First-principles data

When an anatase TiO2 supercell of 16 formula units with 1 Ti replaced by Er and 1 H added interstitially (zero-stress geometry in Pm, lowest-energy atomic arrangement found, directions of the perfect anatase cell, taking a ≤ b) is calculated with PBEsol (remark: the same calculation in r2SCAN+rVV10 missed its lab check), the soft phonon frequency for polarization along a is 234 cm-1, the b-axis soft-mode frequency is 227 cm-1, the soft-mode frequency along the c axis is 270 cm-1, the ratio of the soft-mode dielectric strength to the ionic permittivity along a is 0.51, the fraction of the b-axis ionic permittivity due to the soft mode is 0.11 and the soft-mode fraction of the ionic dielectric tensor component ε_ion,cc is 0.11. When a Zn atom (neighbours O at 1.98, 1.99 and 2.01 Å; H at 1.76 Å; nearest metal Zn at 2.96 Å; 1.76 Å from the defect) at an O vacancy holding two H (charge +2; as one H on metal and a hydroxyl; the missing O was bonded to 1 In and 3 Zn; nearest metals Zn at 1.9 Å, Zn at 2.0 Å, In at 2.2 Å, Zn at 2.2 Å and Zn at 2.8 Å) in a-InZnO (In:Zn = 1:2) is calculated with r²SCAN (remark: not checked against measurements; a learned potential made the glass; without the cell's charged background, about 0.2 eV higher per unit of positive charge; with the core hole its sign may differ), the Zn 1s binding energy shift in the initial-state approximation, relative to the Zn mean in the pristine film is 0.76 eV and the initial-state zinc 1s core-electron binding energy minus that of the same atom without the defect is 0.46 eV. When the abstraction Si(OCH3)4(g) + NH2(g) → Si(OCH2)(OCH3)3(g) + NH3(g) is calculated with ωB97X-D3(BJ), the length of the newly formed N–H bond in the second product is 1.01 Å, the Mayer bond order of the new N-H bond in the second product is 1.00 and the Hirshfeld (stockholder) charge on the second product's N atom is -0.33 e. We ran r²SCAN on NbAl3 (space group I4/mmm) (D022 structure, under a constant hydrostatic pressure of 8 GPa, in tension along [100], other stresses relaxed, stress and strain counted from the hydrostatic state) (remark: past the first instability in r2SCAN) and found that its relative change in volume ΔV/V0 under 15% tensile strain is 7.9 %, its relative change in volume ΔV/V0 under 16.2% tensile strain is 8.1 % and its relative change in volume ΔV/V0 under 17.5% tensile strain is 2.2 %. We ran CCSD(T)//PBE0-D3(BJ) on the gas-phase reaction InMe2(OAc) → InMe2 + OAc (remark: not checked against measurements; the program warned about an electronic state) and found that its ΔH_diss(298 K) of the bond is 452.9 kJ mol⁻¹. When one impact of a neutral 25 eV Kr atom on Mo(110)(2×1)-O at half-monolayer coverage, threefold-hollow sites (normal incidence, aimed 0.1 Å from the highest Mo atom, on a line passing 1.77 Å from O 1.1 Å above the top and 1.78 Å from O 1.1 Å above the top, slab at 0 K, depth measured below the host's highest atom, negative above it) is calculated with r²SCAN molecular dynamics (remark: one trajectory, not a mean), the Ek(projectile) at t = 1.3 fs is 25.04 eV, the Ek(projectile) at t = 9.8 fs is 24.97 eV, the Ek(projectile) at t = 18.4 fs is 24.31 eV, the Ek(projectile) at t = 27.3 fs is 21.59 eV, the Ek(projectile) at t = 37.4 fs is 10.30 eV and the Ek(projectile) at t = 40 fs is 6.10 eV. When a Zn atom (neighbours O at 1.93, 1.94, 1.96 and 2.08 Å; nearest metal Zn at 2.67 Å; 3.89 Å from the defect) at interstitial H (charge +1; as a hydroxyl; nearest metals Zn at 2.4 Å, Zn at 2.5 Å, Zn at 2.5 Å, Zn at 2.6 Å and Zn at 2.6 Å) in a-InZnO (In:Zn = 1:5) is calculated with LAK ΔSCF on r²SCAN geometries (remark: not checked against measurements; a learned potential made the glass; includes a lasting rearrangement of the glass; without the cell's charged background, about 0.2 eV higher per unit of positive charge), the core-electron binding energy shift ΔCEBE of Zn 2p from the Zn mean in the defect-free film is -0.09 eV. We ran r²SCAN-D4/SMD//B3LYP-D4 on the breaking of the Zr-O bond in a cluster model of ZrO2, Zr(OH)3-OZr(OH)3, on reaction with H3PO4 in the aqueous phase (1 supplementary explicit water, [etchant] 1 mol/L, the new group coordinating to the metal as the first step) (remark: this method missed its lab check; includes the metal's uptake of water; the metal may hold too few waters; forms with a further bridge, which can be much lower, were left out) and found that its relative Gibbs energy of TS4 (Zr-O bond breaking, 25 °C, separated reactants set to zero) is -63.0 kJ mol⁻¹ and its relative free energy of the product complex (PC) at 25 °C, with the sum of the isolated reactants set to zero is -70.5 kJ mol⁻¹. When a C atom (bonded to O and 2 C, and to O of the surface) of intact adsorbed acetone on clean m-HfO2(-111) (areal coverage of 0.76 per square nanometer) is calculated with r²SCAN+rVV10 (remark: a bond of the surface opens), the C-O bond distance is 1.37 Å, the C-C bond distance is 1.52 Å, the C–O(surf) bond length is 1.47 Å and the height h above the top non-H atom of the adsorbate-free slab is 1.1 Å. When the boron-phosphorus pair (BGe–PGe) in zincblende Si0.5Ge0.5 (an ordered alloy, charge 0, Cs symmetry, local vibrational mode: the 4th highest of 10, mostly of atoms other than the defect's B and P) is calculated with r²SCAN, the harmonic vibrational frequency is 421 cm-1. We ran HSE06 on r²SCAN geometries on a Ga atom (bonded to 5 O; to 6 O without the defect; 2.17 Å from the defect) at an O vacancy holding one H (charge +1; as H on metal; the missing O was bonded to 3 In and 1 Ga; nearest metals In at 2.1 Å, Ga at 2.2 Å, In at 2.2 Å, In at 2.5 Å and In at 3.4 Å) in a-InGaO (In:Ga = 3:1) (remark: such values missed their lab check; a learned potential made the glass) and found that its quadrupole interaction constant C_Q of the ⁷¹Ga nucleus is -16.8 MHz. When Al solute in hafnium diboride (space group No. 191) (chemical-potential range limited by precipitation of the pure elements or by vacancies forming spontaneously, without other compounds as competing phases) is calculated with r²SCAN (remark: this method missed its lab check; may not be converged with the cell's size; this route is in doubt), the equilibrium activation energy Q for diffusion via Hf vacancies in the Hf-rich limit, measured from its lowest-energy site is 11.38 eV and the equilibrium activation energy Q for diffusion via Hf vacancies in the B-rich limit, measured from its lowest-energy site is 6.81 eV.